Computed values

Ni in Fm-3m, free-standing 0.4 nm thick (111) film, 2 atomic layers, 300 K, current along [1-21] | RPBE on rescaled PBEsol geometries (remark: not checked against measurements) | G_ball/W: 7.84 G₀/nm | ballistic conductance per unit cross-sectional area: 1.48 ×10¹⁵ S/m² | ballistic G/A as a fraction of the bulk value: 0.855 | σ/σ_bulk (same constant τ): 1.01 | majority-spin ballistic conductance fraction G_maj/(G_maj + G_min): 35 %